compound	symmetry	case	method	bulk value of the shortest W bond length [Å]	Löwdin atomic charge on W (bulk) [e]
iridium	Fm-3m	tungsten replacing iridium at the 60-degree (1/2)⟨110⟩ dislocation, b = 1/2⟨110⟩, ξ ∥ ⟨110⟩, (111) glide plane, defect repeated periodically every 8.1 Å along the line	PBEsol	2.68	0.17